Computed values

Crystal	System	Theory	Remark	Result
aqueous cleavage of the Si-O bond of Si(OSi(OH)3)F2-OSi(OH)3 (a cluster model of SiO2) by F⁻	extra explicit waters: 3, etchant: 1 M, mechanism: associative	r2SCAN-D4/SMD//B3LYP-D4	this method missed its lab check	Gibbs free energy change for forming the third intermediate (adduct) from the isolated reactants at 25 °C 19.7 kJ/mol; ΔG for forming the fourth intermediate, an adduct, from the isolated reactants at 25 °C 16.4 kJ/mol; ΔG of the fifth intermediate (adduct) vs. separated reactants at 25 °C 15.7 kJ/mol; product-complex free energy at 25 °C, referenced to the free reactants -17.2 kJ/mol
Si(NH₂)₂F-NHSiH₃ + H₃PO₄ reaction in water (Si–N bond breaking, silicon nitride cluster model)	1 further explicit water, etchant at 1 mol/L, associative path	ωB97M-V/SMD//B3LYP-D4	this method missed its lab check	Gibbs free energy change for forming the third intermediate (adduct) from the isolated reactants at 25 °C -64.0 kJ/mol; ΔG for forming the fourth intermediate, an adduct, from the isolated reactants at 25 °C -74.8 kJ/mol; ΔG of the fifth intermediate (adduct) vs. separated reactants at 25 °C -95.6 kJ/mol; TS6 Gibbs energy vs. free reactants (Si-N bond rupture, 25 °C) -70.3 kJ/mol; product-complex free energy at 25 °C, referenced to the free reactants -94.1 kJ/mol
the aqueous cleavage of the Si-N bond of Si(NH2)2F-NHSiH3 (a cluster model of silicon nitride) by F⁻	3 further explicit waters, etchant at 1 mol/L, associative path	ωB97M-V/C-PCM//B3LYP-D4	this method missed its lab check	Gibbs free energy change for forming the third intermediate (adduct) from the isolated reactants at 25 °C 33.8 kJ/mol; relative Gibbs energy of TS4 (hydrogen transfer, 25 °C, separated reactants taken as zero) 55.4 kJ/mol; ΔG for forming the fourth intermediate, an adduct, from the isolated reactants at 25 °C 57.3 kJ/mol; relative Gibbs energy of transition state 5 (Si–N scission, 25 °C, separated reactants = 0) 64.3 kJ/mol; product-complex free energy at 25 °C, referenced to the free reactants -12.4 kJ/mol
Si–N bond-breaking reaction between OH⁻ and a cluster mimicking silicon nitride (Si(NH₂)(OH)₂-NH₂) under aqueous conditions	extra explicit waters: 3, etchant: 1 M, mechanism: associative	r2SCAN-D4/SMD//B3LYP-D4	this method missed its lab check	Gibbs free energy change for forming the third intermediate (adduct) from the isolated reactants at 25 °C -1.9 kJ/mol; relative Gibbs energy of TS4 (hydrogen transfer, 25 °C, separated reactants taken as zero) 9.2 kJ/mol; ΔG for forming the fourth intermediate, an adduct, from the isolated reactants at 25 °C 0.8 kJ/mol; ΔG of the fifth intermediate (adduct) vs. separated reactants at 25 °C -2.1 kJ/mol; product-complex free energy at 25 °C, referenced to the free reactants -56.2 kJ/mol
the aqueous cleavage of the Si-O bond of Si(NH2)2(OH)-OSiH3 (a cluster model of silicon oxynitride) by water	3 further explicit waters, in pure water, associative path	r2SCAN-D4/SMD//B3LYP-D4	this method missed its lab check	Gibbs free energy change for forming the third intermediate (adduct) from the isolated reactants at 25 °C -32.4 kJ/mol; free energy of the Si–O bond-breaking transition state TS4 relative to the isolated reactants at 25 °C 18.7 kJ/mol; product-complex free energy at 25 °C, referenced to the free reactants -36.8 kJ/mol
reaction of the silicon oxynitride model cluster Si(OSiH₃)₃-NHSiH₃ with aqueous F⁻ to break the Si–N bond	extra explicit waters: 3, etchant: 1 M, mechanism: associative	r2SCAN-D4/SMD//B3LYP-D4	this method missed its lab check	Gibbs free energy change for forming the third intermediate (adduct) from the isolated reactants at 25 °C 22.4 kJ/mol; free energy of the Si–N bond-breaking transition state TS4 relative to the isolated reactants at 25 °C 30.7 kJ/mol; product-complex free energy at 25 °C, referenced to the free reactants -2.2 kJ/mol
Zr silicate Zr-O scission by H₂O₂(aq) (cluster model Zr(OH)₃-OSi(OH)₃, no O-O scission)	3 additional explicit water molecules, 1 M etchant, pathway in which the metal first binds the incoming group	r2SCAN-D4/SMD//B3LYP-D4	this method missed its lab check; includes the metal's uptake of water; the metal may hold too few waters; forms with a further bridge, which can be much lower, were left out	free energy of intermediate 3 with respect to the isolated reactants at 25 °C (bond not yet cleaved, metal bearing a new group other than water) -33.9 kJ/mol; free energy of the Zr–O bond-breaking transition state TS4 relative to the isolated reactants at 25 °C -21.3 kJ/mol; product-complex free energy at 25 °C, referenced to the free reactants -30.5 kJ/mol
H₂F₃⁻-induced splitting of Si(OH)F₂-OSiH₃ (SiO₂ model cluster) at its Si–O bond under aqueous conditions	extra explicit waters: 3, etchant: 1 M, mechanism: associative	LC-ωPBE-D3(BJ)/SMD//B3LYP-D4	this method missed its lab check	Gibbs free energy change for forming the third intermediate (adduct) from the isolated reactants at 25 °C -17.5 kJ/mol; ΔG for forming the fourth intermediate, an adduct, from the isolated reactants at 25 °C -16.5 kJ/mol; Gibbs energy of the fifth transition state relative to the separated reactants (Si-O breaks and H transfer, 25 °C) 11.5 kJ/mol; product-complex free energy at 25 °C, referenced to the free reactants -35.7 kJ/mol
NH₃ attack on a Si(OSiH₃)₂(OH)-OSiH₃ cluster representing SiO₂ with Si–O bond rupture in aqueous medium	extra explicit waters: 3, etchant: 1 M, mechanism: associative	ωB97M-V/SMD//B3LYP-D4	this method missed its lab check	Gibbs free energy change for forming the third intermediate (adduct) from the isolated reactants at 25 °C 93.4 kJ/mol; ΔG for forming the fourth intermediate, an adduct, from the isolated reactants at 25 °C 94.1 kJ/mol; free energy of the Si–O bond-breaking transition state TS4 relative to the isolated reactants at 25 °C 94.5 kJ/mol; product-complex free energy at 25 °C, referenced to the free reactants 54.0 kJ/mol
the aqueous cleavage of the Si-O bond of SiF3-OSi(OH)3 (a cluster model of SiO2) by water (helped by NH4⁺)	3 further explicit waters, etchant at 1 mol/L, associative path	r2SCAN-D4/SMD//B3LYP-D4	this method missed its lab check	Gibbs free energy change for forming the third intermediate (adduct) from the isolated reactants at 25 °C 22.0 kJ/mol; free energy of the Si–O bond-breaking transition state TS4 relative to the isolated reactants at 25 °C 34.2 kJ/mol; product-complex free energy at 25 °C, referenced to the free reactants 22.2 kJ/mol
aqueous Si–N hydrolysis assisted by H₃PO₄ at the Si(OH)-NH corner site of a Si₄(NH)₆ cage cluster model of silicon nitride with the remaining corners capped by H	extra explicit waters: 3, etchant: 1 M, mechanism: associative	ωB97M-V/SMD//B3LYP-D4	this method missed its lab check	Gibbs free energy change for forming the third intermediate (adduct) from the isolated reactants at 25 °C -16.8 kJ/mol; Gibbs free energy of the fourth transition state (2 H transfers) relative to the separated reactants at 25 °C -10.5 kJ/mol; ΔG for forming the fourth intermediate, an adduct, from the isolated reactants at 25 °C -25.0 kJ/mol; ΔG of the fifth intermediate (adduct) vs. separated reactants at 25 °C -15.0 kJ/mol; product-complex free energy at 25 °C, referenced to the free reactants -108.5 kJ/mol
H₃O⁺-mediated Si–N hydrolysis in the SiN_x cluster model Si(NH₂)₂F-NHSiH₃ in aqueous acid	extra explicit waters: 2, etchant: 1 M, mechanism: associative	LC-ωPBE-D3(BJ)/SMD//B3LYP-D4	this method missed its lab check	Gibbs free energy change for forming the third intermediate (adduct) from the isolated reactants at 25 °C -63.4 kJ/mol; Gibbs free energy of the fourth transition state (2 H transfers) relative to the separated reactants at 25 °C -44.5 kJ/mol; ΔG for forming the fourth intermediate, an adduct, from the isolated reactants at 25 °C -111.8 kJ/mol; relative Gibbs energy of transition state 5 (Si–N scission, 25 °C, separated reactants = 0) -88.6 kJ/mol; product-complex free energy at 25 °C, referenced to the free reactants -120.5 kJ/mol
the aqueous cleavage of the Si-N bond of Si(NH2)2F-NHSiH3 (a cluster model of silicon nitride) by HCl	3 further explicit waters, etchant at 1 mol/L, its parts already together, associative path	ωB97M-V/SMD//B3LYP-D4	this method missed its lab check	Gibbs free energy change for forming the third intermediate (adduct) from the isolated reactants at 25 °C -63.9 kJ/mol; Gibbs free energy of TS4 (Si–Cl bond formation) relative to the separated reactants at 25 °C 6.5 kJ/mol; ΔG for forming the fourth intermediate, an adduct, from the isolated reactants at 25 °C -13.8 kJ/mol; relative Gibbs energy of transition state 5 (Si–N scission, 25 °C, separated reactants = 0) 9.4 kJ/mol; product-complex free energy at 25 °C, referenced to the free reactants -37.4 kJ/mol
H₂SO₄-assisted hydrolysis of the Si–N bond in the silicon nitride cluster model Si(NHSiH₃)₂(OH)-NHSiH₃ in aqueous solution	1 M pre-complexed etchant, +3 explicit H2O, associative route	LC-ωPBE-D3(BJ)/SMD//B3LYP-D4	this method missed its lab check	Gibbs free energy change for forming the third intermediate (adduct) from the isolated reactants at 25 °C -4.4 kJ/mol; free energy of the Si–N bond-breaking transition state TS4 relative to the isolated reactants at 25 °C 10.1 kJ/mol; product-complex free energy at 25 °C, referenced to the free reactants -39.8 kJ/mol
aqueous cleavage of the Si-O bond of SiF3-OSi(CH3)3 (a cluster model of a silylated oxide or low-k film) by HF with H3O⁺	1 M pre-complexed etchant, +3 explicit H2O, associative route	LC-ωPBE-D3(BJ)/SMD//B3LYP-D4	this method missed its lab check	Gibbs free energy change for forming the third intermediate (adduct) from the isolated reactants at 25 °C 19.0 kJ/mol; free energy of the Si–O bond-breaking transition state TS4 relative to the isolated reactants at 25 °C 45.9 kJ/mol; product-complex free energy at 25 °C, referenced to the free reactants 29.0 kJ/mol